First-principles data

Calculations on the (11-20) surface of Ag2Cu7 (R-3) (9.1 Å film) with r²SCAN-L (remark: doubtful) yield a density of states within about 0.2 eV of the Fermi level of 0.326 states/eV per atom. Calculations on the ZrSc$_4$N$_5$(010) surface (Immm) (8.9 Å thick) with HSE yield a density of states within about 0.2 eV of the Fermi level of 0.128 states/eV per atom. Calculations on the W$_5$Ta$_4$Ti(110) surface (P4/mmm) (9.0 Å thick) with GGA-PBEsol yield a density of states within about 0.2 eV of the Fermi level of 0.937 states/eV per atom. With HSE, we obtain for the Cu$_9$Ag(110) surface (Pmmm) (8.3 Å thick) (remark: doubtful) a density of states within about 0.2 eV of the Fermi level of 0.292 states/eV per atom. Calculations on the NiCaCN(100) surface (P4/nmm) (5.1 Å thick) with r²SCAN (remark: doubtful) yield a density of states within about 0.2 eV of the Fermi level of 0.462 states/eV per atom. With r²SCAN+SOC, we obtain for the GaRhY(010) surface (Pnma) (6.4 Å thick) a density of states within about 0.2 eV of the Fermi level of 0.524 states/eV per atom. Calculations on the NiPt$_5$Co$_4$(110) surface (P4/mmm) (7.5 Å thick) with r²SCAN yield a density of states within about 0.2 eV of the Fermi level of 0.949 states/eV per atom, a spin polarisation near the Fermi level of -55.30 % and a largest spin moment on one atom of 2.276 μB. With r²SCAN+SOC, we obtain for the (110) surface of Ti4TaAl5 (P4/mmm) (7.9 Å film) a density of states within about 0.2 eV of the Fermi level of 0.886 states/eV per atom. Calculations on the PtTa$_5$(100) surface (C2/m) (4.8 Å thick) with r²SCAN+SOC (remark: doubtful) yield a density of states within about 0.2 eV of the Fermi level of 1.121 states/eV per atom. With optB86b-vdW, we obtain for plutonium (Fddd) a density of states within about 0.2 eV of the Fermi level of 2.091 states/eV per atom and a mean Fermi velocity of 2.467 10⁵ m/s. Calculations on AuAg6Zn2 (C2/m) with HSE (remark: doubtful) yield a density of states within about 0.2 eV of the Fermi level of 0.256 states/eV per atom. Calculations on the Pd$_2$Ta(100) surface (Immm) (4.3 Å thick) with mBEEF yield a density of states within about 0.2 eV of the Fermi level of 0.941 states/eV per atom. Calculations on the (110) surface of HfTi4N5 (I4/mmm) (6.4 Å film) with TM yield a density of states within about 0.2 eV of the Fermi level of 0.416 states/eV per atom. With GGA-PBEsol, we obtain for the BiIn$_2$O$_5$(100) surface (C2/c) (10.3 Å thick) (remark: doubtful: the cell's symmetry or starting geometry may have kept it from a lower structure) a density of states within about 0.2 eV of the Fermi level of 0.352 states/eV per atom. With GGA-PBEsol, we obtain for the Zr$_6$Hf$_3$N(110) surface (Cmc2$_1$) (8.3 Å thick) a density of states within about 0.2 eV of the Fermi level of 1.116 states/eV per atom. Calculations on the (10-10) surface of Mg3NiIn3Ge2 (P-62m) (18.8 Å film) with GGA-PBEsol yield a density of states within about 0.2 eV of the Fermi level of 0.321 states/eV per atom. With HSE, we obtain for the Sn$_2$CuAuPd(11$\bar{2}$0) surface (P3m1) (4.4 Å thick) (remark: doubtful) a density of states within about 0.2 eV of the Fermi level of 0.362 states/eV per atom. Calculations on a film with its surfaces parallel to the (100) planes of Ir$_2$YP$_2$ (slab thickness of about 8 Å, surface indexed in the ordered cell) with N12 yield a density of states within about 0.2 eV of the Fermi level of 0.507 states/eV per atom. Calculations on the NbTa$_4$C$_4$(001) surface (I4/m) (4.4 Å thick) with r²SCAN yield a density of states within about 0.2 eV of the Fermi level of 0.469 states/eV per atom. With r²SCAN, we obtain for the Co$_3$VZr$_2$(10$\bar{1}$0) surface (P6$_3$/mmc) (8.7 Å thick) a density of states within about 0.2 eV of the Fermi level of 1.156 states/eV per atom. With BLYP, we obtain for the Zn$_4$Rh$_5$Mg(110) surface (P4/mmm) (6.4 Å thick) a density of states within about 0.2 eV of the Fermi level of 0.968 states/eV per atom. With MGGAC, we obtain for Cr$_4$V$_5$ (I4/mmm) a density of states within about 0.2 eV of the Fermi level of 0.977 states/eV per atom. Calculations on SrNi2In2 (C2/m) with GGA-PBEsol yield a density of states within about 0.2 eV of the Fermi level of 0.653 states/eV per atom, a shear modulus (Hill average) of 28.76 GPa, a Young's modulus (Hill average) of 75.07 GPa, a Poisson's ratio (Hill average) of 0.305, a longitudinal speed of sound in a polycrystal of 3.839 km/s and a transverse speed of sound in a polycrystal of 2.033 km/s. Calculations on the Au$_3$Pd$_3$Sc(10$\bar{1}$1) surface (R$\bar{3}$) (11.8 Å thick) with r²SCAN yield a density of states within about 0.2 eV of the Fermi level of 0.407 states/eV per atom.